DFT-PBEsol run on diffusion of the substitutional Mg–V_Al complex along the [1-10]-axis Σ3 (111) symmetric tilt grain boundary of IrAl (CsCl type) (remark: not checked against measurements) finished: E_segr vs the same defect in bulk IrAl (<0 = bound) = 1.55 eV